Simulation summary

Compound	Space group	Method	Result
cerium neptunium hafnium nitride Ce2NpHfN6	No. 14	DFT (r2SCAN)	mean Ce Bader volume 16.6 Å^3; mean Np Bader volume 14.1 Å^3; mean Hf Bader volume 10.5 Å^3; mean N Bader volume 13.2 Å^3
Y3Ag3Au2 intermetallic	No. 189	DFT (r2SCAN)	minimum Ag–Ag interatomic distance 2.91 angstrom; minimum Y–Au interatomic distance 2.96 angstrom
FeAuAl2	P4/mmm	DFT (r2SCAN)	ρλ along the worst axis 23.7 ×10⁻¹⁶ Ω m²
barium lanthanum telluride Ba2LaTe3	No. 12	r²SCAN+rVV10	DOS at the Fermi level 0.39 per eV per atom
BaHfSi3O9	P-6c2	DFT (r2SCAN)	electron band mass 0.67 mₑ
Pd8Pt2Ga intermetallic	No. 12	DFT (r2SCAN)	shear modulus μ 50.8 GPa; E 140 GPa; lateral contraction ratio ν 0.38; density ρ 13.3 g cm⁻³; incompressibility K 199 GPa; A^U 1.6
CrO6PdSb	No. 102	r²SCAN+U	bulk elastic modulus 223 GPa
Sc2Cu3Si	P63/mmc	DFT (r2SCAN)	atomic volume 14.7 Å³/atom
CsLuSe2TeZn	No. 63	r²SCAN+rVV10	Bader partial charge averaged over Cs sites 0.80 e; Bader partial charge averaged over Lu sites 1.90 e; Bader partial charge averaged over Zn sites 0.63 e; Bader partial charge averaged over Te sites -0.98 e; Bader partial charge averaged over Se sites -1.18 e
zinc gallium vanadium oxide Zn2GaV3O8	No. 148	r²SCAN+SOC	m_L(V) with spins along the c direction -0.028 Bohr magnetons; orbital magnetic moment of vanadium with spins along the a axis -0.026 Bohr magnetons
EuGa	C2/m	DFT (r2SCAN)	bare Drude plasma energy 1.73 eV; smallest eigenvalue of the unscreened plasma frequency tensor 1.50 eV; lowest plasmon energy 12.22 eV; plasmonic quality factor −ε_1/ε_2 at 633 nm 0.10; solar absorptance α_s (opaque) 46 %; visible light transmission (VLT) through a 10 nm film 30 %
Pd2PtCu2Au2 intermetallic	No. 12	DFT (r2SCAN)	reflectance at 450 nm 57 %; reflectance at 550 nm 62 %; reflectance at 633 nm 66 %; reflectance at 650 nm 67 %
Tl2CdGeBr6	R3	r²SCAN+rVV10	atomic volume 31.3 Å³/atom
InSn2I5	I4/mcm	r²SCAN+rVV10 shifted to the HSE06 gap	zero-frequency electronic refractive index 2.80; high-frequency dielectric constant ε_∞ 7.81; refractive index n (λ = 589 nm) 3.21; optical birefringence (λ → ∞) 0.112; optical anisotropy Δn (589 nm) 0.246; threshold energy for direct absorption of 1 per micrometer 2.35 eV
potassium dysprosium copper sulfide K2Dy4Cu4S9	No. 12	DFT (r2SCAN)	B/G ratio 1.69; speed of sound (longitudinal) 4.57 km s⁻¹; shear-wave speed c_s 2.63 km s⁻¹; Debye velocity 2.92 km s⁻¹; Debye temp. 314 K; minimal lattice thermal conductivity (k_min) 0.72 W/m·K
AtSeTl3	No. 166	r²SCAN+rVV10	n(Tl 6s) per atom summed over filled states 1.8; Tl 6s-band center vs. VBM (occupied states) -4.83 eV; n(Tl 6p) per atom summed over filled states 1.1; n(Se 4p) per atom summed over filled states 4.5; Se 4p-band center vs. VBM (occupied states) -2.01 eV; n(At 6p) per atom summed over filled states 5.1
B2O6SrTi	No. 148	DFT (r2SCAN)	energy separation between the two highest valence bands 0.17 eV
C14H21NO3	No. 4	r²SCAN+rVV10	energy separation between the two highest valence bands 0.10 eV
Au2Br6Ge	No. 15	r²SCAN+rVV10	distance to the convex hull 61 meV per atom; E_coh 2.65 eV/atom; density ρ 4.76 g cm⁻³; DFT+SOC formation energy -0.348 eV/atom
BCoLaN	No. 129	DFT (r2SCAN)	ρλ along the worst axis 35.7 ×10⁻¹⁶ Ω m²
CaRu2Si2	I4/mmm	DFT (r2SCAN)	orbital-resolved DOS at E_F for Ca 3d (eV⁻¹ per Ca atom) 0.18; orbital-resolved DOS at E_F for Ru 4d (eV⁻¹ per Ru atom) 0.39; orbital-resolved DOS at E_F for Si 3p (eV⁻¹ per Si atom) 0.16
rubidium sodium lead fluoride RbNaPbF6	No. 149	DFT (r2SCAN)	theoretical band gap E_g 4.57 eV
Lu (lutetium)	No. 166	DFT (r2SCAN)	formation energy 0.01 eV/atom
Mn2Hg5	P4/mbm	r²SCAN+SOC	magnetic anisotropy constant K -3.99 MJ/m³; magnetocrystalline anisotropy energy -1.8 meV per magnetic atom